{"compound": "Ag at the Σ9 (111)/(-1-15)[1-10] asymmetric tilt grain boundary in fcc Cu", "system": "substituting for Cu 1.0 Å from the boundary plane, one solute atom per 1.00 nm²", "method": "DFT (r2SCAN)", "remark": "this method missed its lab check", "segregation energy from a substitutional site in bulk Cu (negative if bound) [eV]": -0.33}